Sc3SnO (Cmcm); r2SCAN+rVV10; magnetic moment per atom 0.00 μB/atom
Ca3ScGaSi3O12 (Ia-3); r2SCAN+U; magnetic moment per atom 0.00 μB/atom
BaGaN (P4/nmm); DFT-HSE06; magnetic moment per atom 0.00 μB/atom
Cu4Zn3Ga2 (R-3m); DFT-r2SCAN; magnetic moment per atom 0.00 μB/atom
Ca4YTe5 (I4/mmm); r2SCAN+rVV10; magnetic moment per atom 0.00 μB/atom
ThSnN (P4/nmm); DFT-r2SCAN; magnetic moment per atom 0.00 μB/atom
CdInAsS (R3m); HSE06+D3; magnetic moment per atom 0.00 μB/atom
Mn2VGe (Fm-3m); DFT-r2SCAN; magnetic moment per atom 1.24 μB/atom